Crystal; Space group; Case; Method; Computed band gap [eV]; measured
Sn3RuY3Ge2; P-62m, hexagonal; +1.5% uniaxial deformation along [1-100]; r2SCAN+rVV10; 0.00; -
NiPt2Ti3Si3; P3m1, trigonal; +2% uniaxial deformation along [11-20]; B3PW91; 1.74; -
Ga3Ru8V4Si; Pmmm, orthorhombic; -3% uniaxial deformation along [010]; rSCAN; 0.00; -
cubic hafnium dioxide; Fm-3m, cubic; -; rVV10+U; 3.64; HfO2 (monoclinic, P21/c): band gap 5.8 eV